Computed values

Task: estimate the r²SCAN result for an O atom (bonded to 1 Ga and 2 Zn; 2.44 Å from the defect) at interstitial H (charge -1; as a hydroxyl; nearest metals Zn at 2.4 Å, Zn at 2.5 Å, Ga at 2.5 Å, Ga at 2.5 Å and In at 2.8 Å) in InGaZnO₄ in the amorphous state (remark: such values missed their lab check; a learned potential made the glass; metals trap two of the electrons, and in HSE06 such forms are almost never as stable as charge +1; the sign means little, as η is near 1).
Answer: quadrupole coupling C_Q of ¹⁷O -4.30 MHz and field-gradient asymmetry η 0.93

Q: What does CCSD(T)//PBE0-D3(BJ) give for the gas-phase reaction ZrI4 + HF → ZrFI3 + HI (remark: not checked against measurements)?
A: The reaction enthalpy at 298 K is -18.3 kJ/mol.

Task: estimate the ωB97M(2)//PBE0-D3(BJ) result for the gas-phase reaction Te(tBu)2 + NH3 → Te(tBu)(NH2) + isobutane (remark: not checked against measurements).
Answer: reaction enthalpy at 298 K 12.7 kJ/mol

Q: What does rev-vdW-DF2 give for Si-terminated MnP-type RhSi(011) with Ni substituted for one Rh atom 0.8 Å below the surface (axes b < a < c) (remark: this method missed its lab check on pure metals)?
A: The substitution energy (Ni taken from ferromagnetic solid Ni, Rh returned to solid Rh) is 0.49 eV and the segregation energy (from the like site 3.3 Å deep, negative if this site is favored) is -0.10 eV.

Task: estimate the r²SCAN result for HfO2 (space group P21/c) (baddeleyite structure, axes a < b < c, β = 100°, in compression along [010], other stresses relaxed) (remark: not checked against measurements; in r2SCAN an instability sets in before the peak).
Answer: ratio of the ideal strength to the Young's modulus 0.098

Q: What does LAK on r2SCAN geometries give for an O atom (bonded to 3 In and 1 Zn; 3.15 Å from the defect) at an O vacancy holding one H (charge +1; as H on metal; the missing O was bonded to 1 In and 3 Zn; nearest metals Zn at 1.7 Å, In at 2.2 Å, Zn at 2.4 Å, Zn at 2.5 Å and In at 3.3 Å) in amorphous In-Zn-O with In:Zn = 1:1 (remark: such values missed their lab check; a learned potential made the glass)?
A: The quadrupole coupling C_Q of ¹⁷O is 1.04 MHz.

Task: estimate the PBE0-D3(BJ)//ωB97X-D3(BJ) result for gas-phase GaH₂(NH₃) fragmentation yielding GaH₂ and NH₃ (remark: not checked against measurements).
Answer: bond dissociation energy at 0 K 0.72 eV

Task: estimate the r²SCAN result for slip by 1/3[2-1-10] on (01-12) in Ga2O3 (space group R-3c) (between atomic planes 1.43 Å apart) (remark: not checked against measurements; a relaxation didn't converge; the crystal came apart on this path, so it's no barrier to slip).
Answer: unstable stacking fault energy (relaxed only along the normal) 3705 mJ/m², fraction of the slip at the energy's maximum (relaxed only along the normal) 0.46 and greatest restoring stress (relaxed only along the normal) 32.66 GPa

Task: estimate the LAK ΔSCF on r2SCAN geometries result for an O atom (neighbours Zn at 1.93 Å (which has 5 O), Zn at 1.94 Å (3 O), Zn at 2.03 Å (5 O), In at 2.17 Å (6 O); 3.0 Å from the defect) at an O vacancy holding one H (charge -1; as H on metal; the missing O was bonded to 4 Zn; nearest metals Zn at 1.8 Å, Zn at 1.9 Å, Zn at 2.4 Å, Zn at 2.6 Å and Zn at 3.2 Å) in amorphous In-Zn-O with In:Zn = 1:5 (remark: not checked against measurements; a learned potential made the glass; it may ionize in a larger cell; metals trap two of the electrons, and in HSE06 such forms are almost never as stable as charge +1; without the cell's charged background, about 0.2 eV higher per unit of positive charge).
Answer: core-level O 1s binding-energy shift (relative to its element's mean in the defect-free film) -0.53 eV

Task: estimate the rev-vdW-DF2 result for the reaction N2* → 2 N* on N/Ti-terminated TiN(100) (remark: this method missed its lab check; a much lower path may exist).
Answer: activation barrier from the adsorbed reactant 3.58 eV and energy of the transition state relative to the gas-phase reactant 3.12 eV

Q: What does rev-vdW-DF2 give for solid Cr(C5H4Me)2 (molecular crystal, space group P21/c, 4 formula units per primitive cell)?
A: The mean Cr-C bond length is 2.150 Å, the shortest intermolecular C-H contact is 2.66 Å, the shortest intermolecular H-H contact is 2.23 Å, the shortest intermolecular C-C contact is 3.46 Å and the shortest intermolecular Cr-C contact is 4.40 Å.

Task: estimate the r2SCAN+rVV10 with PBEsol's Born charges and ε∞ result for Ruddlesden-Popper Ba2TiO4 (stress-free, space group Cmcm, the ideal Ruddlesden-Popper cell's axes a ≤ b, single domain at 0 K and fixed strain) (remark: this method missed its lab check; functionals disagree over twofold along one direction; functionals give different space groups).
Answer: static permittivity along a 98.6, static permittivity along b 98.6 and static permittivity along c 19.7

Task: estimate the r2SCAN+rVV10 result for the reaction Co* + H(Me2amd)(g) → Co(Me2amd)* + 0.5 H2(g) (Me2amd = N,N'-dimethylacetamidinate) at the added Co atom (originally bonded to 3 Co) on Co(0001) surface with an adatom (1.31 nm² cell) (remark: not checked against measurements; a state may be metastable).
Answer: reaction energy of the ligand's uptake -1.79 eV

Task: estimate the PBEsol result for polar orthorhombic (Pca21) Hf0.5Zr0.5O2 with Gd on 12.5% of the cation sites, Si on 6.25% of the cation sites and compensating vacancies on 3.12% of the O sites (stress-free, one quasi-random Hf13Zr13Gd4Si2O62 cell, uniform polarization reversal with oxygen crossing the cation planes, through Pbcm) (remark: the same calculation in r2SCAN+rVV10 missed its lab check; a more distorted form of the stress-free polar phase is lower; real films switch at far lower fields).
Answer: intrinsic coercive field from the path's steepest slope (forward) 21.7 MV/cm and intrinsic coercive field from the path's steepest slope (backward) 27.2 MV/cm

Task: estimate the harmonic transition-state theory on optB88-vdW//rev-vdW-DF2 result for Ta(CH₃O)(NH)* isomerization to Ta(CH₃OH)N* on ε-TaN(101̄1) (N termination) (remark: the same calculation in rev-vdW-DF2 missed its lab check on barriers).
Answer: log10 of the forward rate constant in s⁻¹ (200 °C) -8.6, log10 of the forward rate constant in s⁻¹ (300 °C) -5.0, log10 of the forward rate constant in s⁻¹ (400 °C) -2.4 and log10 of the backward rate constant in s⁻¹ (300 °C) 6.9

Task: estimate the RPBE//r2SCAN+rVV10 result for the etch step (*Si)2(*SiCl)GeCl + HCl(g) → (*Si)2GeCl2 + *SiHCl (HCl breaking the Ge-Si dimer bond) on (100)-(2×1) Si₀.₅Ge₀.₅ with one Cl on each dimer atom (at a site where one Ge atom starts bonded to Cl at 2.16, Si at 2.40, Si at 2.41, Si at 2.46 Å, 1.22 nm² cell) (remark: r2SCAN+rVV10 missed its lab check on barriers; one random arrangement of the alloy).
Answer: activation barrier (from the adsorbed state) 2.22 eV, transition-state energy (relative to the separated reactants) 2.26 eV, reverse barrier 1.17 eV and overall barrier (largest rise from any state to a later one) 2.26 eV